We ran r2SCAN+rVV10 on PtSrP [P6₃/mmc] and found that its net spin moment is 0.00 μB/atom.
When NaGaO2 [I-42d] is calculated with r2SCAN meta-GGA, the net spin moment is 0.00 μB/atom.
When Li2MgCl4 [Pc] is calculated with r2SCAN meta-GGA, the net spin moment is 0.00 μB/atom.
When ReScC₂ [P6₃/mmc] is calculated with r2SCAN meta-GGA, the net spin moment is 0.00 μB/atom.
When Pb2SnF6 [Pmc21] is calculated with r2SCAN+rVV10, the net spin moment is 0.00 μB/atom.
When TlKSe [P4/nmm] is calculated with HSE06 hybrid DFT, the net spin moment is 0.00 μB/atom.
We ran r2SCAN+D4 on ZrHg₄Cl₅ [Amm2] and found that its net spin moment is 0.00 μB/atom.
We ran r2SCAN+rVV10 on AuLaGe [P6₃mc] and found that its net spin moment is 0.00 μB/atom.
When Hf2SeBr5 [Cm] is calculated with rev-vdW-DF2, the net spin moment is 0.12 μB/atom.
We ran r2SCAN+D4 on ScSF [Pmmn] and found that its net spin moment is 0.00 μB/atom.
We ran r2SCAN meta-GGA on Na3TlPt2Se4 [P21] and found that its net spin moment is 0.00 μB/atom.
We ran r2SCAN+rVV10 on InBF₄ [Cmcm] and found that its net spin moment is 0.00 μB/atom.
We ran r2SCAN+rVV10 on chalcopyrite CuBTe₂ and found that its net spin moment is 0.00 μB/atom.
We ran r2SCAN meta-GGA on SnK₂O₂ [P2₁2₁2₁] and found that its net spin moment is 0.00 μB/atom.
When TiHfCCl₂ [P3̄m1] is calculated with r2SCAN+rVV10, the net spin moment is 0.00 μB/atom.
When ZnCdSr₂O₄ [P2₁/m] is calculated with HSE06 hybrid DFT, the net spin moment is 0.00 μB/atom.